## GeGaSbSe [P3m1]
r2SCAN+D3(BJ) results
remark: without LO-TO splitting
top zone-centre optical mode: 297 cm^-1